1. parallel MoSi2N4 bilayer in the intermediate stacking midway from AbBcBbA BcCaCcB to AbBcBbA CaAbAaC, anion sites in capitals, lowest plane first, at a biaxial strain of -2%: optB86b-vdW (remark: not checked against measurements) total energy relative to AbBcBbA BcCaCcB stacking 9.79 meV per unit cell, distance from the top atomic plane of the lower layer to the bottom atomic plane of the upper layer 3.062 Å
2. bilayer of MoSiGeN4 (N-Si-N-Mo-N-Ge-N from the bottom) on MoSi2N4 in AbBcBbA AbBcBbA stacking, registry given bottom first, anions in caps, strained to a shared lattice constant a: rev-vdW-DF2 (remark: not checked against measurements) total energy relative to AbBcBbA BcCaCcB stacking 59.64 meV per unit cell, distance from the top atomic plane of the lower layer to the bottom atomic plane of the upper layer 3.492 Å, out-of-plane potential difference (top minus bottom, in vacuum) -573.0 mV
3. bilayer of WSiGeN4 (N-Ge-N-W-N-Si-N from the bottom) on WSi2N4 midway between AbBcBbA BcCaCcB and AbBcBbA CaAbAaC stacking, registry given bottom first, anions in caps, strained to a shared lattice constant a: HSE06-D3(BJ) on r2SCAN+rVV10 geometries (remark: not checked against measurements; sensitive to the layer spacing, which this method didn't relax) total energy relative to AbBcBbA BcCaCcB stacking 22.11 meV per unit cell
4. bilayer of MoSiGeN4 (N-Si-N-Mo-N-Ge-N from the bottom) on WSi2N4 in AbBcBbA AbBcBbA stacking, registry given bottom first, anions in caps, strained to a shared lattice constant a: DFT-LDA (remark: not checked against measurements) total energy relative to AbBcBbA BcCaCcB stacking 44.40 meV per unit cell, distance from the top atomic plane of the lower layer to the bottom atomic plane of the upper layer 3.641 Å, out-of-plane potential difference (top minus bottom, in vacuum) -563.2 mV